DFT results

## orthorhombic Hg₂Cd₂S₂SeTe (#38)
r2SCAN+D3(BJ) results
remark: doubtful: it includes the strain energy of another functional's geometry
mixing enthalpy with respect to Amm2 Cd₄S₂SeTe and Amm2 Hg₄S₂SeTe: 4.116 meV atom⁻¹